DFT results

Ge5Si2C (space group Cmm2) by GFN1-xTB (tight binding) (remark: without LO-TO splitting) -> highest zone-center phonon 564 cm⁻¹
Rb4Pd2As3P (space group Pm) by GGA-PBEsol -> bulk modulus 22 GPa
tetragonal Ga$_{7}$As$_{6}$Sb (space group I$\bar{4}$m2) by r²SCAN -> lowest optical phonon at the zone centre (negative if imaginary) 45.48 cm⁻¹, mean lattice thermal conductivity at 300 K 24.86 W/(m K), lattice thermal conductivity across the c axis at 300 K 28.84 W/(m K), mean lattice thermal conductivity at 300 K with a single isotope of each element 25.40 W/(m K)
hexagonal CaPtAl (space group P$\bar{6}$2m) by HSE06 (remark: without LO-TO splitting) -> highest zone-center phonon 339 cm⁻¹